Task: estimate the r2SCAN+rVV10 result for ZrTeS4 in P2/m.
Answer: elastic tensor component C46 -4.6 GPa

Task: estimate the r²SCAN result for Y5Ag4Al in P4/mmm.
Answer: Vzz at the Al nucleus -1.05 ×10²¹ V/m², EFG asymmetry (Al) 0.00, magnitude of e²qQ/h at the Al site 3.71 MHz and highest NQR transition frequency for Al 1.11 MHz

Q: What does r²SCAN give for Nb5ZnSb2 in I4/mcm?
A: The formation energy per atom is -0.29 eV per atom.

Q: What does r2SCAN + SOC give for AgVTeO5 in P21/c?
A: The SOC-induced valence-band spin splitting is 0.00 meV, the valence-band spin-splitting strength αv is 0.00 eV Å, the spin-orbit-induced spin splitting in the conduction band is 0.00 meV and the conduction-band spin-splitting coefficient α is 0.00 eV Å.

Q: What does r2SCAN+rVV10 give for the 121Sb nuclear gamma resonance (NGR) spectrum of Sr8Bi5Sb in I-4?
A: The Sb isomer shift relative to InSb is 1.09 mm/s, the electric quadrupole interaction parameter eQV_zz for antimony is -2.14 mm/s, the Vzz at the Sb nucleus is 4.88 ×10²¹ V/m² and the EFG asymmetry (Sb) is 0.00.

Q: What does r²SCAN give for Ta6CoAs2 in P-62m?
A: The imaginary part of the interband dielectric function at 0.5 eV is 91, the imaginary part of the interband dielectric function at 0.75 eV is 59, the imaginary part of the interband dielectric function at 1 eV is 51, the imaginary part of the interband dielectric function at 1.25 eV is 29, the imaginary part of the interband dielectric function at 1.5 eV is 28 and the imaginary part of the interband dielectric function at 2 eV is 23.

Q: What does r2SCAN+rVV10 give for KPdPaTe3 in Cmcm?
A: The effective hole mass parallel to a is 0.55 m_0 and the hole effective mass along c is 2.5 m_0.

Q: What does r²SCAN give for Ta3Ru2 in P4/mmm?
A: The (ρλ)_max (worst transport axis) is 27.4 ×10⁻¹⁶ Ω m² and the spin polarization of the current is 16 %.

Q: What does r2SCAN+rVV10 give for RbAgSe4 in P212121?
A: The electron band mass is 0.85 m_0.

Q: What does r2SCAN+U give for NiIrAsO6 in P-31c?
A: The Vzz at the Ni nucleus is -0.71 ×10²¹ V/m², the EFG asymmetry (Ni) is 0.00, the magnitude of e²qQ/h at the Ni site is 2.76 MHz, the highest NQR transition frequency for Ni is 1.38 MHz, the Vzz at the As nucleus is 2.74 ×10²¹ V/m² and the EFG asymmetry (As) is 0.00.

Q: What does r²SCAN give for rubidium tribromoplumbate (RbPbBr3) in Pnma?
A: The r²SCAN bandgap excluding SOC is 3.18 eV.

Task: estimate the HSE06 result for C15H20N2O2 in C2.
Answer: computed band-gap energy 4.13 eV

Q: What does r2SCAN+rVV10 give for Ba2InO in Cmcm?
A: The formation energy per atom is -1.62 eV per atom.

Task: estimate the r2SCAN+U shifted to the HSE06 gap result for CsGaUBr6 in P-31c.
Answer: computed absorption threshold measured from the band-gap energy 0.04 eV, direct absorption edge (α = 10 μm⁻¹) 3.99 eV, direct absorption coefficient at 589 nm 0.00 per μm and theoretical maximum power conversion efficiency of a 0.5 μm thick solar cell from direct absorption 6.5 %

Q: What does r²SCAN give for Rb3TlF6 in I4/mmm?
A: The formation energy per atom is -2.55 eV per atom.

Task: estimate the r2SCAN+U result for NaUI6 in C2.
Answer: average Bader volume per Na atom 10.4 Å3, average Bader volume per U atom 20.7 Å3 and average Bader volume per I atom 54.0 Å3

Task: estimate the r²SCAN result for spinel manganese thiochromite in Fd-3m.
Answer: average spin moment ms per Mn site including the moments it induces 5 Bohr magnetons and average spin moment ms per Cr site including the moments it induces 3 Bohr magnetons

Q: What does r2SCAN+U give for RbPuO4 in P21/c?
A: The average Bader volume per Rb atom is 25.3 Å3, the average Bader volume per Pu atom is 13.6 Å3 and the average Bader volume per O atom is 15.7 Å3.

Task: estimate the r²SCAN result for RhPd2AuIn4 in R-3m.
Answer: indium 5s occupation number per atom 1.0, barycentre of the filled part of the In 5s band referenced to the Fermi energy -6.82 eV, indium 5p occupation number per atom 2.1 and barycentre of the filled part of the In 5p band referenced to the Fermi energy -4.16 eV

Task: estimate the r2SCAN+rVV10 result for Cs2CoFeS4 in Fddd.
Answer: Co 3d PDOS at EF (states/eV/Co atom) 1.59, Fe 3d PDOS at EF (states/eV/Fe atom) 0.074 and S 3p PDOS at EF (states/eV/S atom) 0.22

Q: What does r2SCAN+rVV10 give for Sr4Pb3SnTe8 in R-3m?
A: The computed band gap with SOC is 1.09 eV.

Q: What does HSE06 give for ZrNiPdSn in F-43m?
A: The computed band-gap energy is 0.00 eV.

Task: estimate the r2SCAN+U result for Sr3La2Co4FeO15 in P1.
Answer: computed band-gap energy 0.00 eV

Task: estimate the r2SCAN+U result for Ni2NbBO6 in Pnma.
Answer: Vzz at the Ni nucleus -0.87 ×10²¹ V/m², EFG asymmetry (Ni) 0.95, magnitude of e²qQ/h at the Ni site 3.40 MHz, highest NQR transition frequency for Ni 1.94 MHz, Vzz at the Nb nucleus 9.60 ×10²¹ V/m² and EFG asymmetry (Nb) 0.74

Q: What does r²SCAN give for BaPd2Zn in Pmmn?
A: The computed band-gap energy is 0.00 eV.

Q: What does r2SCAN+rVV10 shifted to the HSE06 gap give for BaGdCuSe3 in Cmcm?
A: The index of refraction along a at a wavelength of 589 nm is 2.84, the refractive index nb at 589 nm is 2.74 and the nc(589 nm) is 2.84.

Task: estimate the r²SCAN result for Ba4MgGe2N6 in Fddd.
Answer: electron band mass 0.53 m_0

Task: estimate the r²SCAN result for CaLa3Cu4 in P4/mmm.
Answer: Vzz at the Ca nucleus 0.01 ×10²¹ V/m², Vzz at the Cu nucleus 0.72 ×10²¹ V/m², EFG asymmetry (Cu) 0.00, magnitude of e²qQ/h at the Cu site 3.85 MHz and highest NQR transition frequency for Cu 1.92 MHz

Q: What does r²SCAN give for Zr2GaAl3 in R-3m?
A: The shear modulus is 102 GPa, the Young modulus is 239 GPa, the Poisson coefficient is 0.18, the density ρ is 5.31 g/cc, the bulk modulus (K) is 122 GPa and the universal anisotropy index A^U is 0.01.

Q: What does r²SCAN give for Ba2Cu2AsP in P-6m2?
A: The NN Cu–As separation is 2.46 Å, the NN Cu–P separation is 2.46 Å and the NN Ba–Cu separation is 3.35 Å.

Task: estimate the r²SCAN result for La2CdPtO6 in P21/c.
Answer: electron effective mass along the b axis 1.1 m_0, electron effective mass at 10° from the normal to the ab plane 1.4 m_0 and electron effective mass at 10° from the a axis 1.7 m_0

Task: estimate the r²SCAN result for Ca2PaS4 in Pbam.
Answer: electron band mass 4.80 m_0